Formula & Symmetry & System & Method & Remark & Result \\
\hline
ScGaO$_{3}$ & R3c, #161 & lattice parameters set to InGaO$_{3}$ values & DFT (PBEsol) & doubtful & hole effective mass (harmonic mean over directions) 0.923 m_0 \\
2H-MoTe2 & P63/mmc & +1.5% biaxial strain in the (0001) plane, other dimensions held & GLLB-SC & - & hole effective mass (harmonic mean over directions) 1.363 m_0 \\
Sb$_{2}$Se$_{3}$ & Pnma, #62 & -0.75% uniaxial deformation along [010] & DFT-LDA & - & hole effective mass (harmonic mean over directions) 0.405 m_0 \\
Mg6ZnS7 & R-3m & +1.5% uniaxial strain along [0001] & DFT (PBE) & - & hole effective mass (harmonic mean over directions) 1.015 m_0; elastic strain energy 1.564 meV atom⁻¹; uniaxial stress (+ tensile, − compressive) 1.965 GPa \\